Calculated properties

adlayer of C2H5 on the Al-terminated (110) facet of ZrAl3 in the D0₂₃ structure, surface cell area 1.47 nm² by r2SCAN+rVV10//rev-vdW-DF2 (remark: not checked against measurements; the surface itself rearranges) → average formation energy per adsorbate at a coverage of 8.2 nm⁻², relative to gas-phase CH4 and H2 1.55 eV
V on Ta's site in amorphous Ta4N, mean over sites by RPBE on r2SCAN geometries (remark: not checked against measurements; a learned potential made the glass; sites were chosen for an easy hop of the host's atom) → Eb(solute–V_Ta), neighbouring pair, positive for attraction -0.23 eV, ΔE‡ for the hop into a neighboring Ta vacancy 0.84 eV, vacancy-hop activation energy relative to Ta self-diffusion (migration barrier difference minus binding energy) 0.32 eV
Ta replacing Al near the interface of an amorphous Al2O3 layer on amorphous InGaZnO4, site in the amorphous Al2O3 film, 0.4 Å off interface 2, CN = 4 (O) by HISS (remark: one site in one model; shallow levels aren't counted; includes a wider rearrangement of the stack) → only stable charge state within the gap of amorphous InGaZnO4 2 e
amorphous multicomponent oxide with In, Ga and Zn cations in a mole ratio of 10:1:1, O atom (bonded to 4 In; 3.38 Å from the defect) at an O vacancy (charge 0; the missing O was bonded to 3 In and 1 Zn; nearest metals In at 2.1 Å, In at 2.1 Å, Zn at 2.6 Å, In at 2.9 Å and Zn at 3.7 Å) by r²SCAN (remark: not checked against measurements; a learned potential made the glass; with the core hole its sign may differ) → initial-state O 1s core-level binding energy shift relative to the O average in the defect-free film 0.16 eV, initial-state oxygen 1s core-electron binding energy minus that of the same atom without the defect -0.10 eV
polar Pca2_1 Hf0.5Zr0.5O2(001) slab between the (110) faces of two tungsten electrodes shorted together, film of 8 cation layers, cation-ordered alloy, lattice-matched bcc W, sharp interfaces and one domain, cubic fluorite as the P = 0 reference, first metal plane of the top electrode made of Pt by PBEsol on r2SCAN+rVV10 geometries (remark: not checked against measurements; an electrode reconstructed; such voltages were far off in lab checks, mostly with the wrong sign) → built-in bias Vbi (TE minus BE electron barrier, D = 0) 0.67 V
CH3O on the (110) surface of molybdenum precovered with 6.2 iodine atoms per nm², surface cell area 1.12 nm² by rev-vdW-DF2 → Bader charge on the adsorbate (net) -0.62 e, change in work function due to adsorption -0.19 eV, maximum harmonic vibrational wavenumber of the adsorbate 3014 1/cm
the gas-phase protolysis SiF2(NH2)2 + NH3 → SiF(NH2)3 + HF by ωB97X-D3(BJ) → S(TS) − S(separated reactants) at 298 K and 1 bar on the singlet spin surface -166.8 J/(mol K), ΔZPE‡ (singlet, relative to separated reactants) 2.6 kJ mol⁻¹
baddeleyite-type HfO2, carbon replacing oxygen next to zirconium replacing hafnium, charge +3, spin 1/2, on the O site with 3 Hf at a mean 2.08 Å, about C1 symmetry, nucleus: O with 4 Hf at 2.12 to 2.28 Å, 2.52 Å from the atom with the most spin by DD-PBE0 on HSE06 geometries → ¹⁷O A_iso -13.3 MHz, ¹⁷O anisotropic hfi parameter (A∥ − a)/2 -3.43 MHz, ¹⁷O NQCC -1.07 MHz, site spin magnetisation (Voronoi-cell integration) 0.025 electrons
GaN(10-10), with one F on each top Ga and one H on each top N, surface F atom (bonded to Hf of the adsorbate; accepting an H bond from N; 0.8 Å above the adsorbate-free surface's top heavy atom) beside reacted HfCl4 (turned into Cl4FHf (with F from the slab, on F and Ga)), coverage 1.01 per nm² by r2SCAN on r2SCAN+rVV10 geometries (remark: other products may be lower) → F Bader charge (ground state) -0.73 e, net Bader charge of the core-ionized fluorine atom, core-hole charge included 0.01 e
regular Si-O bond near the interface of SiO2 on relaxed Si0.25Ge0.75(001), 0.4 Å into the Si0.25Ge0.75 from interface 1, total charge 0, reaction: Si-O + H2 → Si-H + H-O by r2SCAN + transition-state theory with a kT/h prefactor (remark: one path at one site in one model; not checked against measurements) → log10(kf/s⁻¹) with zero-point energy correction at 125 °C -15.0, log10(kf/s⁻¹) with zero-point energy correction at 400 °C -3.4
gaseous SeCl(NH2), name: amidochloroselenium by G0W0@ωB97X-D3(BJ)//ωB97X-D3(BJ) → IE of occupied level 1, numbered from the top with degenerate levels merged 9.1 eV, IE of occupied level 2, numbered from the top with degenerate levels merged 10.9 eV, IE of occupied level 3, numbered from the top with degenerate levels merged 11.7 eV, IE of occupied level 4, numbered from the top with degenerate levels merged 12.3 eV, IE of occupied level 5, numbered from the top with degenerate levels merged 13.4 eV, IE of occupied level 6, numbered from the top with degenerate levels merged 15.4 eV
bilayer of ZrSSe (Se-Zr-S from the bottom) on GaSe with its upper layer shifted 1/6 of the cell's long diagonal from AbbA AcB stacking, stacking written bottom first, anion sites capitalized, strained to a common cell, AbbA BaC stacking sits at 1/3 by r2SCAN+rVV10 (remark: not checked against measurements) → ΔE_stack w.r.t. AbbA BaC 36.85 meV per unit cell, van der Waals gap (distance between facing atomic planes) 3.565 angstrom, electrostatic potential difference (vacuum above minus vacuum below) -30.9 mV